Na₂CdSiSe₄ in I-42m, tetragonal; GGA-PBEsol; lowest optical phonon at the zone centre (negative if imaginary) 39.96 cm⁻¹; mean electronic relative permittivity 5.169; long-wavelength refractive index (mean over directions) 2.274
Ti2V2C3 in R-3m; GGA-PBEsol; lowest optical phonon at the zone centre (negative if imaginary) 115.7 cm⁻¹
RbLiCuSe₂ in I-4m2, tetragonal; GGA-PBEsol; lowest optical phonon at the zone centre (negative if imaginary) 76.24 cm⁻¹
Eu₂Zn₂GeSn in P-6m2, hexagonal; HSE12s (remark: doubtful: it relaxed to a cell whose proportions differ from the given one's by over 8%); lowest optical phonon at the zone centre (negative if imaginary) 57.80 cm⁻¹
KCdBiBr6 in P312; PET-OMAD-S (machine-learned potential); lowest optical phonon at the zone centre (negative if imaginary) 18.94 cm⁻¹
Co₃Ni₂Cu₂ in C2/m, monoclinic; MACE-MPA-0 (machine-learned potential); lowest optical phonon at the zone centre (negative if imaginary) 121.5 cm⁻¹
ZrCr₂B₄ in Immm, orthorhombic; MACE-MPA-0 (machine-learned potential); lowest optical phonon at the zone centre (negative if imaginary) 196.4 cm⁻¹
MgY2Ag in Fm-3m; PET-OMat-S (machine-learned potential); lowest optical phonon at the zone centre (negative if imaginary) 71.11 cm⁻¹
Cu10AlCo in P-62m; MACE-MPA-0 (machine-learned potential); lowest optical phonon at the zone centre (negative if imaginary) 76.00 cm⁻¹
NbS₂, 2D sheet; PET-OMat-S (machine-learned potential); lowest optical phonon at the zone centre (negative if imaginary) 181.5 cm⁻¹
Cs₂InBiI₆ in R-3, rhombohedral; MACE-MPA-0 (machine-learned potential); lowest optical phonon at the zone centre (negative if imaginary) 17.47 cm⁻¹
UFe4Al in F-43m; GGA-PBEsol (remark: doubtful); lowest optical phonon at the zone centre (negative if imaginary) -59.32 cm⁻¹
BeMg₃S₂Se₂ in R3m, rhombohedral; r²SCAN; lowest optical phonon at the zone centre (negative if imaginary) 46.17 cm⁻¹
TiFe4In in F-43m; MACE-MPA-0 (machine-learned potential); lowest optical phonon at the zone centre (negative if imaginary) 131.9 cm⁻¹
CoCu₃Ti₃Al in C222, orthorhombic; EAM (force field); lowest optical phonon at the zone centre (negative if imaginary) 70.57 cm⁻¹
PdPt₆ in R-3m, rhombohedral; EAM (force field); lowest optical phonon at the zone centre (negative if imaginary) 51.15 cm⁻¹